First-principles data

| compound | space group | system | observed | method | result |
|---|---|---|---|---|---|
| Na3Cl2Br | P-6m2 | (0001)-plane biaxial strain: +3%, cell clamped out of plane | - | PW91 | strain energy per atom 7.237 meV per atom; mean in-plane stress σ∥ (positive = tensile) 1.514 GPa |
| YAlSe3 | R32 | -2% isotropic strain within the (0001) plane | - | DFT-PBEsol | (0001) out-of-plane strain 2.107 % |
| Ta2O5 (tantalum(V) oxide) | Pmm2 | uniaxial strain ∥ [010]: -3.6% | unstrained Ta2O5 (phase not stated): band gap = 4.0 eV | HSEsol | calculated electronic band gap 3.61 eV |
| ZrTi3Re8 | P3m1 | shear strain of +4.5% between the [11-20] and [1-100] directions | - | DFT-r2SCAN | average distance from each atom to its closest neighbor 2.661 Å; minimum distance from Ti to its nearest neighbors 2.942 Å; distance from Ti to its farthest first-shell neighbor 3.206 Å |